First-principles data

B1 magnesia, N_O–Ti_Mg complex, charge 0, spin 1/2, about C4v symmetry, nucleus: Ti with 1 N at 1.89 Å and 5 O at 2.13 to 2.20 Å, part of the defect and with the most spin; HSE; net spin on the atom (in its Voronoi cell): 0.902 electrons; net s spin on the atom (in its PAW sphere): 0.005 electrons; net p spin on the atom (in its PAW sphere): 0.006 electrons; net d spin on the atom (in its PAW sphere): 0.868 electrons
4H-SiC(0001), with one H on each top Si atom, reaction Si-H* + AlMe3 → Si-AlMe2* + CH4 (ligand exchange on a hydrogen-ended surface), 0.98 nm² cell; RPBE//r²SCAN+rVV10 (remark: not checked against measurements; on the hexagonally stacked one of this polytype's two terraces); adsorption energy before reaction (negative if bound): 0.23 eV; reaction energy (from the separated reactants to the separated products): 0.11 eV; reaction energy (from the separated reactants to the adsorbed products, before desorption): 0.21 eV; desorption energy of the gaseous product: -0.11 eV
F-adsorbed Ru(10-10) (θ = 6.5 F/nm², initially adsorbate-free surface), removal of one surface atom as Ru(g), 0.92 nm² cell; rev-vdW-DF2//r²SCAN+rVV10 (remark: not checked against measurements; an upper bound; its electronic state is in doubt; r2SCAN+rVV10's magnetism here may be an artefact); removal energy (at the easiest site found, with any ligands taken from the surface): 7.79 eV
(101) face of α-cristobalite (SiO2) bearing 4.9 single silanols (≡Si–OH) per square nanometre, reaction O-H* + SiHMe(OEt)2 → O-SiHMe(OEt)* + EtOH (first ligand exchange), 1.63 nm² cell; r²SCAN+rVV10; length of the new Si-O bond in the product: 1.62 Å